compound, case, method, remark, result
rock salt GaN with Be on 16.7% of the cation sites and Zr on 16.7% of the cation sites, "stress-free, one quasi-random Ga32Be8Zr8N48 cell", r2SCAN+rVV10, -, "ECN(Ga) 5.0; d_mean(Ga), bond length 2.068 Å; ECN(Zr) 5.6; d_mean(Zr), bond length 2.194 Å; ECN(Be) 3.1; d_mean(Be), bond length 1.702 Å"
"Be-Si co-doped h-BN-like GaN (8.33% Be, 8.33% Si of cation sites), constrained to be planar", "unstressed, disorder represented by a single Ga₄₀Be₄Si₄N₄₈ quasirandom cell", r2SCAN+rVV10, -, "ECN(Ga) 3.5; d_mean(Ga), bond length 1.928 Å; ECN(Be) 3.0; d_mean(Be), bond length 1.718 Å; ECN(Si) 3.7; d_mean(Si), bond length 1.792 Å"
layered hexagonal (held flat) GaN with Mg on 16.7% of the cation sites and Zr on 16.7% of the cation sites, "clamped to the wurtzite phase's (0001) plane at +2% biaxial strain, one quasi-random Ga32Mg8Zr8N48 cell", r2SCAN+rVV10, -, "ECN(Ga) 3.4; d_mean(Ga), bond length 1.920 Å; ECN(Mg) 3.9; d_mean(Mg), bond length 2.053 Å; ECN(Zr) 4.2; d_mean(Zr), bond length 2.076 Å"
"Ga:ZrO₂ in the antipolar Pbca phase, 6.25 cation% Ga, with compensating V_O on 1.56% of O sites", "epitaxially strained to the (001) plane of the polar phase at +3% biaxial strain, in its own lowest-energy orientation, single Zr₃₀Ga₂O₆₃ SQS", r2SCAN+rVV10, -, "ECN(Ga) 4.7; d_mean(Ga), bond length 1.988 Å; ECN(Zr) 6.7; d_mean(Zr), bond length 2.163 Å; ECN(O) 3.3; d_mean(O), bond length 2.150 Å"
"Sr-Hf co-doped h-BN-like GaN (4.17% Sr, 4.17% Hf of cation sites), constrained to be planar", "unstressed, disorder represented by a single Ga₄₄Sr₂Hf₂N₄₈ quasirandom cell", r2SCAN+rVV10, -, "ECN(Ga) 3.6; d_mean(Ga), bond length 1.951 Å; ECN(Sr) 4.7; d_mean(Sr), bond length 2.351 Å; ECN(Hf) 4.6; d_mean(Hf), bond length 2.096 Å"
tetragonal (P42/nmc) Hf0.75Zr0.25O2 with Ga on 12.5% of the cation sites and compensating vacancies on 3.12% of the O sites, "stress-free, one quasi-random Hf21Zr7Ga4O62 cell", r2SCAN+rVV10, "the tetragonal cell is distorted, and is tetragonal only on average", "ECN(Ga) 4.4; d_mean(Ga), bond length 1.911 Å; ECN(Hf) 6.6; d_mean(Hf), bond length 2.128 Å; ECN(Zr) 6.7; d_mean(Zr), bond length 2.145 Å"
"Ca-Hf co-doped h-BN-like GaN (16.7% Ca, 16.7% Hf of cation sites), constrained to be planar", "-2% biaxial strain relative to the wurtzite phase's (0001) plane, one Ga₃₂Ca₈Hf₈N₄₈ SQS cell", r2SCAN+rVV10, -, "ECN(Ga) 3.2; d_mean(Ga), bond length 1.860 Å; ECN(Ca) 4.0; d_mean(Ca), bond length 2.239 Å; ECN(Hf) 4.2; d_mean(Hf), bond length 2.056 Å"
"Ca-Sn co-doped h-BN-like GaN (8.33% Ca, 8.33% Sn of cation sites), constrained to be planar", "unstressed, disorder represented by a single Ga₄₀Ca₄Sn₄N₄₈ quasirandom cell", r2SCAN+rVV10, -, "ECN(Ga) 3.6; d_mean(Ga), bond length 1.963 Å; ECN(Ca) 4.7; d_mean(Ca), bond length 2.263 Å; ECN(Sn) 4.6; d_mean(Sn), bond length 2.101 Å"
zinc blende GaN with Li on 8.33% of the cation sites and Ta on 8.33% of the cation sites, "stress-free, one quasi-random Ga40Li4Ta4N48 cell", r2SCAN+rVV10, -, "ECN(Ga) 3.9; d_mean(Ga), bond length 1.943 Å; ECN(Ta) 3.9; d_mean(Ta), bond length 1.939 Å; ECN(Li) 3.8; d_mean(Li), bond length 2.026 Å"
"sphalerite-type GaN with Li and Ti occupying 8.33% and 16.7% of the cation sublattice, respectively", "unstressed, disorder represented by a single Ga₃₆Ti₈Li₄N₄₈ quasirandom cell", r2SCAN+rVV10, -, "ECN(Ga) 3.9; d_mean(Ga), bond length 1.944 Å; ECN(Li) 3.8; d_mean(Li), bond length 2.022 Å; ECN(Ti) 3.9; d_mean(Ti), bond length 1.916 Å"
wurtzite GaN with Cr on 8.33% of the cation sites, "stress-free, one quasi-random Ga44Cr4N48 cell", r2SCAN+rVV10, -, "ECN(Ga) 4.0; d_mean(Ga), bond length 1.945 Å; ECN(Cr) 4.0; d_mean(Cr), bond length 1.962 Å; ECN(N) 4.0; d_mean(N), bond length 1.946 Å"